Calculated properties

| formula | space group | system | method | remark | result |
|---|---|---|---|---|---|
| V4P3 | Cmcm | - | r2SCAN+rVV10//rev-vdW-DF2 | only collinear orders in a small cell were searched | M_tot per f.u. 0.00 μ_B; largest atomic magnetic moment 0.84 μ_B |
| tetragonal PbTiO3(001) thin film (space group P4mm) with platinum (001) top and bottom electrodes shorted together | - | 16 cation planes thick, ending in TiO2 below and PbO above, fcc Pt strained to fit the film, abrupt single-domain model, polarized away from the top interface, at the interface that the polarization points away from | r2SCAN+rVV10 | not checked against measurements | areal density of contacts between oxygen in the film and platinum in the electrode 6.6 per nm²; minimum distance between O in the film and Pt in the electrode 2.01 angstrom; mean contact distance d(O_film–Pt_electrode) 2.01 angstrom; areal density of contacts between lead in the film and platinum in the electrode 6.6 per nm²; minimum distance between Pb in the film and Pt in the electrode 2.76 angstrom; mean contact distance d(Pb_film–Pt_electrode) 2.76 angstrom |
| first transition state for Al–O bond cleavage in Al(OH)2(H2O)-OAl(OH)2(H2O) (Al2O3 cluster model) by H3PO4 in water | - | 3 further explicit waters, etchant at 1 mol/L, a path on which the metal first binds the new group; at this point: Al-O forms | B3LYP-D4/C-PCM | - | Al–O distance to the leaving group 1.789 angstrom; imag. freq. (abs. value) 82 cm-1; length of the forming Al–O bond 2.827 angstrom; angle between the forming bond and the leaving-group bond 79 deg |
| insertion reaction SiCl(CH3)3 + SiH2 → CH3SiH2SiCl(CH3)CH3 in the gas phase | - | - | transition-state theory with Eckart tunneling on CCSD(T)//ωB97X-D3(BJ) | the same calculation in ωB97M-V missed its lab check on rates; may be far slower at low pressure | log10 k at 100 °C (high-pressure limit, k in cm³ molecule⁻¹ s⁻¹) -20.3; log10 k at 200 °C (high-pressure limit, k in cm³ molecule⁻¹ s⁻¹) -19.1; log10 k at 300 °C (high-pressure limit, k in cm³ molecule⁻¹ s⁻¹) -18.2; log10 k at 400 °C (high-pressure limit, k in cm³ molecule⁻¹ s⁻¹) -17.5 |